According to LDA, TaHfCSi (R3m, #160) (in the unit cell of HfWCSi) has a N(E) within ~0.2 eV of E_F of 0.705 states/eV per atom and an avg. Fermi velocity v_F of 3.540 10⁵ m/s.
According to PBEsol, TlCu2Se2 (I4/mmm, #139) has a N(E) within ~0.2 eV of E_F of 0.458 states/eV per atom.
At the PBE level, AlRuLa2O6 (P4/mmm, #123) (P = 3 GPa) shows a N(E) within ~0.2 eV of E_F of 0.352 states/eV per atom and a maximum atom-resolved spin moment of 0.000 μB.
According to LDA, ReHfS2Se2 (P-6m2, #187) has a N(E) within ~0.2 eV of E_F of 0.425 states/eV per atom.
At the r²SCAN level, a free-standing 2D crystal of WNbO4 shows a N(E) within ~0.2 eV of E_F of 0.320 states/eV per atom.
At the optB88-vdW level, ordered InAs0.5Sb0.5 (P-4m2, #115) shows a N(E) within ~0.2 eV of E_F of 0.445 states/eV per atom.
According to r2SCAN+rVV10, PtPdSi (F-43m) (+1.5% biaxial strain in the (001) plane) has a N(E) within ~0.2 eV of E_F of 0.389 states/eV per atom and an avg. Fermi velocity v_F of 7.593 10⁵ m/s.
At the PBE level, Pd4Ba2PAs3 (P4mm, #99) (biaxial ε_∥ = +2%, (110) plane) shows a N(E) within ~0.2 eV of E_F of 0.421 states/eV per atom and a mean in-plane normal stress in the tension-positive convention of 1.109 GPa.
At the PBEsol level, AlTaZrC (P-3m1, #164) shows a N(E) within ~0.2 eV of E_F of 0.335 states/eV per atom.
At the LAK level, Nb2TaVN4 (P3m1, #156) shows a N(E) within ~0.2 eV of E_F of 0.063 states/eV per atom.
According to PBEsol, Pd5CoSi2Ge (Amm2) (-3% uniaxial strain along [100]) has a N(E) within ~0.2 eV of E_F of 0.458 states/eV per atom, a strain energy per atom of 2.447 meV atom⁻¹ and a uniaxial stress (+ tensile, − compressive) of -1.679 GPa.
According to PBEsol, Al2Au (P-3m1, #164) has a N(E) within ~0.2 eV of E_F of 0.259 states/eV per atom, a VRH shear modulus G of 45.09 GPa, a Hill Young's modulus E_H of 117.8 GPa, a C11 of 119.4 GPa, a C12 of 71.17 GPa and a C13 of 86.06 GPa.